First-principles data

| Compound | Case | Theory | Remark | Result |
|---|---|---|---|---|
| a 6-atom Rh cluster on Si(111), with one CH3 on each top Si atom | lowest form found, unreacted with the surface | HSE06+D3(BJ)//r2SCAN+rVV10 | the same calculation in r2SCAN+rVV10 missed its lab check; may include a change of the surface itself; an atom lies within the surface; includes the cost of raising sunken adatoms to the surface; rests on an intact structure that is metastable against reacting with the surface | energy gain per atom on clustering of isolated adatoms (positive if clustering is favourable) -1.58 eV |
| W_5 on clean Ti-terminated TiN(111) | lowest form found, unreacted with the surface | r2SCAN+rVV10 | this method missed its lab check; the program warned about an electronic state; the slab's magnetism may be an artefact | energy gain per atom on clustering of isolated adatoms (positive if clustering is favourable) 1.28 eV; energy cost of splitting off one atom as an isolated adatom 1.26 eV; E/atom above the bulk metal 1.67 eV; per-atom atomisation energy of the adsorbed cluster into gas-phase atoms, leaving the clean slab 6.69 eV; reaction energy for dissociation into adsorbed fragments of 3 and 2 atoms 1.58 eV |
| Mo 4-atom cluster on α-cristobalite SiO2(101) with 4.9 Cl per square nanometre | lowest form found, unreacted with the surface | r2SCAN+rVV10 | this method missed its lab check; a much lower form may have been missed; rests on an intact structure that is metastable against reacting with the surface | energy gain per atom on clustering of isolated adatoms (positive if clustering is favourable) 2.14 eV; energy cost of splitting off one atom as an isolated adatom 4.32 eV; E/atom above the bulk metal 3.61 eV; per-atom atomisation energy of the adsorbed cluster into gas-phase atoms, leaving the clean slab 2.38 eV; reaction energy for dissociation into adsorbed fragments of 2 and 2 atoms 3.53 eV |
| a 3-atom Co cluster on bare cubic TaN(100), distorted | lowest form found, unreacted with the surface | RPBE | the same calculation in r2SCAN+rVV10 missed its lab check; a soft, vacancy-free slab, unlike the real crystal | energy gain per atom on clustering of isolated adatoms (positive if clustering is favourable) 0.48 eV; energy cost of splitting off one atom as an isolated adatom 0.79 eV; E/atom above the bulk metal 1.37 eV; per-atom atomisation energy of the adsorbed cluster into gas-phase atoms, leaving the clean slab 2.99 eV |